First-principles data

Fe2Ni9Pd in P4/mmm was studied in r2SCAN+SOC, where its orbital moments (spins along c, Fe) equals 0.051 μB and its orbital moments (spins along a, Fe) equals 0.053 μB.

Within r2SCAN+SOC, BaLaMgRuO6 in I-4 is found to have an orbital moments (spins along [−0.82 1 0], Ru) of -0.013 μB and an orbital moments (spins along [1 0.82 0], Ru) of -0.012 μB.

Cr2Fe5SiB2 in P4/mbm was studied in r2SCAN+SOC, where its orbital moments (spins along c, Cr) equals 0.003 μB and its orbital moments (spins along a, Cr) equals -0.005 μB.

AcMo(BO3)2 in R-3 was studied in r2SCAN+SOC, where its orbital moments (spins along c, Mo) equals -0.059 μB and its orbital moments (spins along a, Mo) equals -0.066 μB.

Within r2SCAN+SOC, Na2GaMoF8 in Cmmm is found to have an orbital moments (spins along b, Mo) of -0.080 μB and an orbital moments (spins along a, Mo) of -0.074 μB.

Within r2SCAN+SOC, Mn2NiIr in I-4m2 is found to have an orbital moments (spins along c, Ni) of -0.006 μB, an orbital moments (spins along b, Ni) of 0.003 μB and an orbital moments (spins along b, Ir) of 0.023 μB.

Within r2SCAN+SOC, MnF4 in I41md is found to have an orbital moments (spins along a, Mn) of -0.015 μB.

Cr2MnSnN in P4/mmm was studied in r2SCAN+SOC, where its orbital moments (spins along c, Cr) equals -0.014 μB, its orbital moments (spins along c, Mn) equals 0.020 μB, its orbital moments (spins along b, Cr) equals -0.006 μB and its orbital moments (spins along b, Mn) equals 0.008 μB.

Within r2SCAN+SOC, LaFeIrGe2 in I-4m2 is found to have an orbital moments (spins along c, Fe) of 0.055 μB, an orbital moments (spins along c, Ir) of 0.024 μB, an orbital moments (spins along [110], Fe) of 0.129 μB and an orbital moments (spins along [110], Ir) of 0.048 μB.

Fe5Rh4Ir in P4/mmm was studied in r2SCAN+SOC, where its orbital moments (spins along c, Ir) equals 0.144 μB and its orbital moments (spins along [110], Ir) equals 0.145 μB.

Ta2Fe3Al in P63/mmc was studied in r2SCAN+SOC, where its orbital moments (spins along c, Ta) equals 0.006 μB and its orbital moments (spins along a, Ta) equals -0.020 μB.

NbNi5Pt2 in Pbam was studied in r2SCAN+SOC, where its orbital moments (spins along b, Pt) equals 0.034 μB and its orbital moments (spins along a, Pt) equals 0.029 μB.

Within r2SCAN+SOC, TiMnGa5 in P4/mmm is found to have an orbital moments (spins along c, Mn) of 0.010 μB and an orbital moments (spins along a, Mn) of 0.022 μB.

Y3HfCo8 in R3m was studied in r2SCAN+SOC, where its orbital moments (spins along c, Hf) equals -0.035 μB and its orbital moments (spins along a, Hf) equals -0.037 μB.

Within r2SCAN+SOC, Zr3VPd12 in P4/mmm is found to have an orbital moments (spins along c, V) of -0.023 μB and an orbital moments (spins along a, V) of -0.015 μB.

Within r2SCAN+SOC, Nb2FePt9 in P4/mmm is found to have an orbital moments (spins along c, Fe) of 0.057 μB and an orbital moments (spins along b, Fe) of 0.078 μB.

Within r2SCAN+SOC, TiNi2Pd3 in Cmmm is found to have an orbital moments (spins along c, Ti) of -0.007 μB, an orbital moments (spins along c, Ni) of 0.038 μB and an orbital moments (spins along a, Ni) of 0.054 μB.

Within r2SCAN+SOC, RbMnBr3 in P63/mmc is found to have an orbital moments (spins along c, Mn) of 0.014 μB and an orbital moments (spins along b, Mn) of 0.013 μB.

Within r2SCAN+SOC, CrCo3Ni4 in I4/mmm is found to have an orbital moments (spins along c, Cr) of -0.001 μB and an orbital moments (spins along a, Cr) of 0.004 μB.

Within r2SCAN+SOC, LuMnPO in Pmc21 is found to have an orbital moments (spins along a, Mn) of 0.004 μB and an orbital moments (spins along b, Mn) of 0.003 μB.

Within r2SCAN+SOC, CaLaY2Fe in P4/mmm is found to have an orbital moments (spins along b, Y) of -0.012 μB, an orbital moments (spins along b, Fe) of 0.042 μB, an orbital moments (spins along a, Y) of -0.011 μB and an orbital moments (spins along a, Fe) of 0.034 μB.

LiBiMnBr6 in P-31c was studied in r2SCAN+SOC, where its orbital moments (spins along c, Mn) equals 0.013 μB and its orbital moments (spins along [1 −1 0], Mn) equals 0.013 μB.

rhombohedral GdOF was studied in r2SCAN+SOC, where its orbital moments (spins along c, Gd) equals 0.015 μB and its orbital moments (spins along a, Gd) equals 0.016 μB.

Zr2FeIr in P4/mmm was studied in r2SCAN+SOC, where its orbital moments (spins along c, Fe) equals 0.028 μB and its orbital moments (spins along a, Fe) equals 0.023 μB.